{"compound": "Hf2Cr2C3", "space_group": "C2/m, #12", "method": "r2SCAN", "largest local moment [μB]": 1.23, "magnetization [T]": 0.00, "Fermi-level spin polarization magnitude [%]": 0.00, "ferromagnetic stabilization energy relative to the lowest competing magnetic order [meV per magnetic atom]": -31}
{"compound": "Ca5Pb2GaBr16", "space_group": "Cm, #8", "method": "HSEsol", "largest local moment [μB]": 0.32, "magnetization [T]": 0.00, "ferromagnetic stabilization energy relative to the lowest competing magnetic order [meV per magnetic atom]": -39}
{"compound": "Mn2TiSe4", "space_group": "Cm, #8", "method": "r2SCAN", "largest local moment [μB]": 4.21, "magnetization [T]": 0.00, "Fermi-level spin polarization magnitude [%]": 71, "ferromagnetic stabilization energy relative to the lowest competing magnetic order [meV per magnetic atom]": -69}
{"compound": "VO2(B)", "space_group": "C2/m", "method": "r²SCANh", "remark": "the magnetic order is undecided", "largest local moment [μB]": 0.86, "magnetization [T]": 0.34, "ferromagnetic stabilization energy relative to the lowest competing magnetic order [meV per magnetic atom]": 0.0}
{"compound": "MnRuAs2", "space_group": "P21/m, #11", "method": "r2SCAN", "largest local moment [μB]": 3.63, "magnetization [T]": 0.00, "Fermi-level spin polarization magnitude [%]": 0.00, "ferromagnetic stabilization energy relative to the lowest competing magnetic order [meV per magnetic atom]": -100}
{"compound": "Cu16Fe7PdSn8Se32", "space_group": "I-42m", "method": "r2SCAN", "remark": "the magnetic order is undecided", "largest local moment [μB]": 3.29, "magnetization [T]": 0.08, "ferromagnetic stabilization energy relative to the lowest competing magnetic order [meV per magnetic atom]": -2}
{"compound": "ScMnPt2", "space_group": "Pmmm, #47", "method": "r2SCAN", "largest local moment [μB]": 4.18, "magnetization [T]": 0.00, "Fermi-level spin polarization magnitude [%]": 0.00, "ferromagnetic stabilization energy relative to the lowest competing magnetic order [meV per magnetic atom]": -7}
{"compound": "La7Cu16ZrO32", "space_group": "P1, #1", "method": "r²SCANh", "remark": "the magnetic order is undecided", "largest local moment [μB]": 0.68, "magnetization [T]": 0.05, "ferromagnetic stabilization energy relative to the lowest competing magnetic order [meV per magnetic atom]": -1}